Calculated properties

Within DFT (LDA), the (010) AsMo2P surface (space group Pmc2_1, #26) (6.4 Å thick film) (remark: doubtful: it includes the strain energy of another functional's geometry) is found to have a surface energy of 2.63 J/m².
Within DFT (LDA), the (001) surface of NiAl2 (space group Immm) (12.0 Å film) is found to have a surface energy of 1.78 J/m².
The (010) surface of BaPb (space group Cmcm) (19.4 Å film) was studied in PET-MAD-S 1.6 (machine-learned potential), where its surface energy equals 0.29 J/m².
the (100) AlAs2In2Sb surface (space group Imm2, #44) (8.5 Å thick film) was studied in SevenNet-l3i5+D3(BJ) (machine-learned potential), where its surface energy equals 0.63 J/m².
Within DFT-r2SCAN, the (010) surface of NiCuAl2 (space group Cm) (8.7 Å film) (remark: doubtful: it includes the strain energy of another functional's geometry) is found to have a surface energy of 1.92 J/m².
Within PET-OMat-S (machine-learned potential), the (010) surface of CaSn (space group Cmcm) (5.6 Å film) is found to have a surface energy of 0.39 J/m².
Within DFT-PBEsol, the (11-20) CdGeN2 surface (space group P3m1, #156) (6.6 Å thick film) is found to have a surface energy of 0.72 J/m².
the (010) CdSb-type SbZn surface (7.8 Å thick film) was studied in PET-OMat-S+D3(BJ) (machine-learned potential), where its surface energy equals 0.55 J/m².
the (001) cubic ClCsO4 surface (16.2 Å thick film) was studied in DFT-PBE, where its surface energy equals 0.05 J/m².
Within DFT-r2SCAN, the (100) MoSi4W surface (space group C2/m, #12) (8.1 Å thick film) (remark: doubtful: it includes the strain energy of another functional's geometry) is found to have a surface energy of 2.47 J/m².
the (311) cubic GeMg2 surface (9.6 Å thick film) was studied in LAK (remark: doubtful: it includes the strain energy of another functional's geometry), where its surface energy equals 1.23 J/m².
Within MACE-MPA-0 (machine-learned potential), the (11-20) Pb2SeTe surface (space group R-3m, #166) (8.8 Å thick film) is found to have a surface energy of 0.21 J/m².
Within PET-OMat-S (machine-learned potential), the (100) surface of HfTiAg (space group I4mm) (7.7 Å film) is found to have a surface energy of 1.78 J/m².
Within r²SCAN+rVV10, the (100) Al9Nb2Ti surface (space group C2/m, #12) (6.8 Å thick film) (remark: doubtful: it includes the strain energy of another functional's geometry) is found to have a surface energy of 2.01 J/m².
Within PET-MAD-S 1.6 (machine-learned potential), the (100) Al4GaSb5 surface (space group Imm2, #44) (8.7 Å thick film) is found to have a surface energy of 0.65 J/m².
The (110) surface of zinc-blende ZnS (space group F-43m) (9.5 Å film) was studied in PET-MAD-S 1.6 (machine-learned potential), where its surface energy equals 0.55 J/m².
Within rigid-ion Morse (force field), the (010) surface of Sc2TiSiO7 (space group Cm) (4.3 Å film) is found to have a surface energy of 1.59 J/m².
Within DFT-PBE, the (100) Te8TiW surface (space group P422, #89) (19.3 Å thick film) (remark: doubtful: it includes the strain energy of another functional's geometry) is found to have a surface energy of 0.08 J/m².
The (101) surface of rutile TiO2 (space group P42/mnm) (12.5 Å film) was studied in DFT-PBEsol (remark: doubtful: it includes the strain energy of another functional's geometry), where its surface energy equals 1.16 J/m². Measurements on TiO2 (rutile, P42/mnm) find a mean surface energy of 2.2 J/m² (calorimetry).
Within DFT-PBEsol, the (10-10) CSi surface (space group P6_3/mmc, #194) (7.4 Å thick film) is found to have a surface energy of 3.25 J/m². In experiments on CSi (hexagonal, P63mc), the mean surface energy is 3 J/m².
the (010) CuLi2O2 surface (space group Immm, #71) (5.4 Å thick film) was studied in DFT (LDA), where its surface energy equals 0.79 J/m².
the (100) t-HfO2 surface (3.5 Å thick film) was studied in DFT (LDA), where its surface energy equals 1.20 J/m².
the (110) c-BN surface (14.0 Å thick film) was studied in PET-OMAD-S (machine-learned potential), where its surface energy equals 3.05 J/m².
Within SevenNet-l3i5 (machine-learned potential), the (100) surface of rutile VO2 (space group P42/mnm) (6.8 Å film) is found to have a surface energy of 0.93 J/m².